Simulation summary

clean W(110), reaction MoO2Br2 → MoO2Br* + Br* at a full inhibitor layer of bis(dimethylamino)dimethylsilane (bound by SiMe2(NMe2)2 → SiC4H12N* + C2H6N*; 1.3 per nm²), lateral cell area 1.48 nm², under 10 Pa of gas / transition-state theory on r2SCAN+rVV10 (remark: not checked against measurements; a lower path may exist; from a constrained structure, not a true saddle; the inhibitors move aside, over an unknown barrier; the top may be a constrained point on the way into the layer; with estimated vibrations) / log10 of the prefactor of the reaction from the adsorbed state in s⁻¹ (400 °C): 14.3 / log10 of the rate constant of the reaction from the adsorbed state in s⁻¹ (400 °C): 7.4
amorphous HfO$_{2}$ with 6.7 OH/nm², inhibitor layer of FC6H4NH2 (bound by FC6H4NH2 + OH* → C6H5NF* + H2O), cell footprint 1.19 nm² / HSE06-D3(BJ)//r2SCAN+rVV10 (remark: r2SCAN+rVV10 missed its lab check on layers' densities and losses; one patch of a glass that a learned potential made) / saturation coverage (until sites run out or further molecules gain over 0.5 eV less than the first): 3.3 molecules per nm²
Si(110), with one H on each top Si atom, reaction MoCl5 → MoCl5* (in which the surface's Si-Si bond parts), 1.25 nm² cell, gas at 10 Pa / transition-state theory on HSE06-D3(BJ)//r2SCAN+rVV10 (remark: r2SCAN+rVV10 missed its lab check on sticking probabilities; its electronic state is in doubt; with estimated vibrations) / log10 of the rate constant of the reaction from the adsorbed state in s⁻¹ (250 °C): 7.9
clean Rh(111), bis(ethylcyclopentadienyl)ruthenium adsorbed on a full inhibitor layer of (dimethylamino)trimethylsilane (bound by SiMe3(NMe2) → SiC5H14N* + ½ H2; 2.0 per nm²), cell footprint 0.99 nm² / transition-state theory on r2SCAN+rVV10 (remark: not checked against measurements; crowded by its periodic images; r2SCAN+rVV10's magnetism here may be an artefact; with estimated vibrations) / Arrhenius activation energy of molecular desorption (250 °C): 0.99 eV / log10 of the prefactor of molecular desorption in s⁻¹ (250 °C): 18.2 / log10 of the rate constant of molecular desorption in s⁻¹ (150 °C): 6.5 / log10 of the rate constant of molecular desorption in s⁻¹ (250 °C): 8.7 / log10 of the rate constant of molecular desorption in s⁻¹ (350 °C): 10.2
amorphous TiO2 with 4.1 OH per nm², carrying the product of O-H* + MoOCl4 → O-MoOCl3* + HCl, H2 adsorbed, 1.46 nm² cell, gas at 10 Pa / transition-state theory on rev-vdW-DF2//r2SCAN+rVV10 (remark: not checked against measurements; one patch of a glass that a learned potential made) / log10 of the equilibrium fractional coverage by the intact molecule, ignoring reactions (250 °C): -7.6
amorphous WO3 with 4.1 OH per nm² (a model of tungsten's native oxide), carrying the product of O-H* + Mo(MeCp)(CO)2(NO) → O-Mo(CO)2(NO)* + MeCpH, reaction Mo(CO)2(NO)* + H2 → Mo(CO)(NO)(H2)* + CO, lateral cell area 1.46 nm², under 10 Pa of gas / transition-state theory on r2SCAN+rVV10 (remark: not checked against measurements; one patch of a glass that a learned potential made; the precursor's own reaction is doubtful) / Arrhenius activation energy of desorption of the gaseous product (250 °C): 0.11 eV / log10 of the prefactor of desorption of the gaseous product in s⁻¹ (250 °C): 13.9 / log10 of the rate constant of desorption of the gaseous product in s⁻¹ (250 °C): 12.8
clean Pt(111), reaction Hf(NMe2)4 → Hf(NMe2)3* + NMe2* (Hf(NMe2)4 = tetrakis(dimethylamido)hafnium) at a full inhibitor layer of pyridine (bound by pyridine → C5H4N* + ½ H2; 4.2 per nm²), cell footprint 1.67 nm² / r2SCAN+rVV10 (remark: not checked against measurements; from a constrained structure, not a true saddle) / transition-state energy (relative to the separated reactants): 2.53 eV / activation barrier (from the adsorbed state): 3.24 eV / shift of the transition-state energy by the inhibitor (inhibited less uninhibited surface, each at its best site): 5.91 eV
clean Ru(0001), bis(cyclopentadienyl)dimethylhafnium adsorbed on a full inhibitor layer of trimethoxy(propyl)silane (bound by Si(nPr)(OMe)3 → SiC6H15O3* + ½ H2; 1.9 per nm²), less one molecule per cell,, cell footprint 1.57 nm² / rev-vdW-DF2//r2SCAN+rVV10 (remark: not checked against measurements) / molecular adsorption energy (negative if bound): -1.33 eV
methylated amorphous SiO2 (a model of SiOCH), with 2.8 Si-CH3 and 1.4 OH per nm², reaction Co(CO)3(NO) → Co(CO)2(NO)* + CO at a full inhibitor layer of (dimethylamino)trimethylsilane (bound by SiMe3(NMe2) + H* → SiC3H9* + C2H7N; 0.7 per nm²), 1.45 nm² cell / HSE06-D3(BJ)//r2SCAN+rVV10 (remark: not checked against measurements; its electronic state is in doubt; one patch of a glass that a learned potential made; the slab may have a lower form) / reaction energy (from the separated reactants to the adsorbed products): 0.69 eV / reaction energy (from the separated reactants to the separated products): 0.87 eV
bare cubic TaN(100), distorted, MoCl5 adsorbed on a full inhibitor layer of butylphosphonic acid (bound by BuPO3H2 → PC4H10O3* + ½ H2; 5.2 per nm²), less one molecule per cell,, 1.54 nm² cell, gas at 10 Pa / transition-state theory on rev-vdW-DF2//r2SCAN+rVV10 (remark: not checked against measurements; each molecule is taken to wait as the bound ion; its electronic state is in doubt; the adsorbed precursor is ionized, so this holds only at about one per cell; the ideal slab's distortion is peculiar to this cell; the reference layer relaxed to a lower form; with estimated vibrations) / log10 of the equilibrium fractional coverage by the intact molecule, ignoring reactions (400 °C): -0.1
amorphous Si$_{3}$N$_{4}$, surface groups: 4.3 NH$_{2}$/nm² + 4.3 NH/nm², reaction N-H* + HfCp(NMe2)3 → N-Hf(NMe2)3* + CpH (HfCp(NMe2)3 = (cyclopentadienyl)tris(dimethylamido)hafnium), cell footprint 1.16 nm² / rev-vdW-DF2//r2SCAN+rVV10 (remark: r2SCAN+rVV10 missed its lab check on barriers; crowded by its periodic images; its edge-sharing tetrahedra may be unusually reactive; one patch of a glass that a learned potential made; the slab has a lower form) / transition-state energy (relative to the separated reactants): 0.31 eV
clean Mo(110), reaction Si(OH)(OtBu)3 → Si(OH)(OtBu)2* + OtBu* (Si(OH)(OtBu)3 = tris(tert-butoxy)(hydroxy)silane) at a full inhibitor layer of butanethiol (bound by BuSH → C4H9S* + ½ H2; 5.9 per nm²), less one molecule per cell,, lateral cell area 1.54 nm², under 10 Pa of gas / transition-state theory on r2SCAN+rVV10 (remark: not checked against measurements; a structure isn't fully relaxed; a surface atom is drawn up, over an unknown barrier; from a constrained structure, not a true saddle; the inhibitors move aside, over an unknown barrier; with estimated vibrations) / log10 of the prefactor of the reaction from the adsorbed state in s⁻¹ (250 °C): 11.8 / log10 of the rate constant of the reaction from the adsorbed state in s⁻¹ (250 °C): -71.8
amorphous Al$_{2}$O$_{3}$ with 7.2 OH/nm², reaction O-H* + ZnEt2 → O-ZnEt* + C2H6 (ZnEt2 = diethylzinc) at a full inhibitor layer of aniline (bound by aniline + OH* → C6H6N* + H2O; 4.5 per nm²), less one molecule per cell,, lateral cell area 1.11 nm², under 10 Pa of gas / transition-state theory on optB88-vdW//r2SCAN+rVV10 (remark: not checked against measurements; crowded by its periodic images; one patch of a glass that a learned potential made; the slab has a lower form; with estimated vibrations) / log10 of the net rate per site in s⁻¹, ignoring competing reactions (150 °C): -5.3 / log10 of the net rate per site in s⁻¹, ignoring competing reactions (250 °C): -4.7 / log10 of the net rate per site in s⁻¹, ignoring competing reactions (350 °C): -4.2
Cl-terminated Si$_{0.5}$Ge$_{0.5}$(100)-(2×1) (one Cl per dimer atom), reaction Si3H8 → SiH(SiH3)2* + H*, cell footprint 1.22 nm² / optB88-vdW//r2SCAN+rVV10 (remark: r2SCAN+rVV10 missed its lab check on barriers; one random arrangement of the alloy) / activation barrier (from the adsorbed state): 1.61 eV / transition-state energy (relative to the separated reactants): 1.15 eV
Cu2O(100) with 5.6 bridging OH per nm² (a model of copper's native oxide), carrying the product of O-H* + Ru(dmpd)2 → O-Ru(dmpd)* + Hdmpd, H2 adsorbed, cell footprint 1.43 nm² / r2SCAN+rVV10 (remark: a bond of the adsorbed molecule is much longer than in the gas; the precursor's own reaction is doubtful; the reference surface relaxed to a lower form) / change in the cell's dipole moment on adsorption (positive if its positive end points outward): 0.03 e Å / zero-point correction to the adsorption energy: 0.14 eV / harmonic entropy of adsorption (250 °C, 1 bar): -127 J/(mol K)
clean Ir(111), reaction HfCp(NMe2)3 → Hf(NMe2)3* + C5H5* (HfCp(NMe2)3 = (cyclopentadienyl)tris(dimethylamido)hafnium), cell footprint 1.02 nm² / rev-vdW-DF2//r2SCAN+rVV10 (remark: r2SCAN+rVV10 missed its lab check on barriers; crowded by its periodic images) / transition-state energy (relative to the separated reactants): -1.37 eV
clean Cu(110), MoCl5 adsorbed on a full inhibitor layer of (dimethylamino)trimethylsilane (bound by SiMe3(NMe2) → SiC5H14N* + ½ H2; 1.9 per nm²), lateral cell area 1.08 nm², under 10 Pa of gas / transition-state theory on r2SCAN+rVV10 (remark: not checked against measurements; the inhibitors move aside, over an unknown barrier; with estimated vibrations) / log10 of the equilibrium fractional coverage by the intact molecule, ignoring reactions (400 °C): 0.0
bare TiN(100), MoO2Cl2 adsorbed on a full inhibitor layer of octylphosphonic acid (bound by OctPO3H2 → PC8H18O3* + ½ H2; 5.0 per nm²), less one molecule per cell,, 1.78 nm² cell, gas at 10 Pa / transition-state theory on rev-vdW-DF2//r2SCAN+rVV10 (remark: not checked against measurements; its electronic state is in doubt; with estimated vibrations) / log10 of the equilibrium fractional coverage by the intact molecule, ignoring reactions (400 °C): -8.0
amorphous Ta2O5 with 4.7 OH per nm², MoCl5 adsorbed on a full inhibitor layer of trimethoxy(propyl)silane (bound by Si(nPr)(OMe)3 + H* → SiC5H13O2* + CH4O; 1.6 per nm²), less one molecule per cell,, 1.27 nm² cell, gas at 10 Pa / transition-state theory on r2SCAN+rVV10 (remark: not checked against measurements; one patch of a glass that a learned potential made; the slab has a lower form; with estimated vibrations) / log10 of the equilibrium fractional coverage by the intact molecule, ignoring reactions (400 °C): -3.2
clean Co(0001), reaction C2H3O2* + H2 → AcOH + H* at a full inhibitor layer of acetic acid (bound by AcOH → C2H3O2* + ½ H2; 6.8 per nm²), lateral cell area 1.47 nm², under 10 Pa of gas / transition-state theory on r2SCAN+rVV10 (remark: this method missed its lab check on layers' densities and losses; other bonds change too) / Arrhenius activation energy of desorption of the gaseous product (250 °C): 0.68 eV / log10 of the prefactor of desorption of the gaseous product in s⁻¹ (250 °C): 17.8 / log10 of the rate constant of desorption of the gaseous product in s⁻¹ (250 °C): 11.3
wurtzite-type CoO(0001) surface with a bridging OH coverage of 5.7 nm⁻² (model of the native oxide of Co), MoO2Cl2 adsorbed on a full inhibitor layer of aniline (bound by aniline + OH* → C6H6N* + H2O; 3.6 per nm²), less one molecule per cell,, lateral cell area 1.40 nm², under 10 Pa of gas / transition-state theory on HSE06-D3(BJ)//r2SCAN+rVV10 (remark: not checked against measurements; with estimated vibrations) / log10 of the equilibrium fractional coverage by the intact molecule, ignoring reactions (400 °C): 0.0
fully H-covered 4H-SiC(0001) with one adatom on each top Si site, methoxo(methyl)bis(methylcyclopentadienyl)hafnium adsorbed, cell footprint 0.98 nm² / optB88-vdW//r2SCAN+rVV10 (remark: not checked against measurements; on the hexagonally stacked one of this polytype's two terraces) / molecular adsorption energy (negative if bound): -0.85 eV
amorphous-like RuO$_{2}$ layer on Ru(0001) with 3.8 surface OH per nm² (modelling Ru's native oxide), reaction C6H6N* + H2 → aniline + H* at a full inhibitor layer of aniline (bound by aniline + OH* → C6H6N* + H2O; 3.8 per nm²), cell footprint 1.57 nm² / r2SCAN+rVV10 (remark: this method missed its lab check on layers' densities and losses; one patch of a glass that a learned potential made) / reaction energy (from the separated reactants to the adsorbed products): -1.25 eV
amorphous MoO$_{3}$ surface bearing 4.1 OH groups per square nanometer, a model of the native oxide on Mo metal, reaction [C4H9S]* + Ru(tmm)(CO)3 → [C4H9S]Ru(tmm)(CO)2* + CO (Ru(tmm)(CO)3 = tricarbonyl(trimethylenemethane)ruthenium) at a full inhibitor layer of butanethiol (bound by BuSH + OH* → C4H9S* + H2O; 4.1 per nm²), cell footprint 1.46 nm² / r2SCAN+rVV10 (remark: not checked against measurements; one patch of a glass that a learned potential made) / reaction energy (from the separated reactants to the adsorbed products): 0.91 eV / reaction energy (from the separated reactants to the separated products): 1.09 eV